According to OFR2, ZrHf₆N₇ (C2/m) has a density of states within about 0.4 eV of the Fermi energy of 0.312 states/eV per atom.
At the r2SCAN level, the point defect Pb(Zr)× (5-fold site) in Pb₃Zr₅ (P6₃/mcm) (32-atom supercell) shows a density of states within about 0.4 eV of the Fermi energy of 0.672 states/eV per atom.
At the HSE06 level, the point defect Rh(Ag) in L12 InAg₃ (1-in-24 replacement) (remark: doubtful: the average over energy may be far from the value at the Fermi level itself, and can even change the other way) shows a density of states within about 0.4 eV of the Fermi energy of 0.290 states/eV per atom.
At the HSE06 level, the point defect Fe(Ta) (7-fold site) in Ta₃B₄ (Immm) (1-in-15 replacement) shows a density of states within about 0.4 eV of the Fermi energy of 0.208 states/eV per atom, a DOS spin polarization near EF of -12.20 %, a net magnetic moment of the simulation cell (spin only) of 3.569 μB and a maximum atom-resolved spin moment of 3.242 μB.